{"compound": "TiIr2", "space_group": "Pnma, #62", "method": "r²SCAN", "formation energy from the elements [eV atom⁻¹]": -0.81}